With r²SCAN, we obtain for a (0001)-oriented InPbGe₄N₇ surface [P31c, no. 159] (remark: may be polar) a surface energy per unit area of 1.49 J/m^2. Calculations on the (10-14) surface of Ca4Fe14O25 [R32] with r2SCAN+U yield a surface energy per unit area of 1.35 J/m^2. With r²SCAN, we obtain for a (001)-oriented Pt₃Nb₂ surface [I4/mmm, no. 139] a surface energy per unit area of 1.78 J/m^2. With r²SCAN, we obtain for the (010) surface of Sc2W5B7 [Cmcm] a surface energy per unit area of 3.30 J/m^2.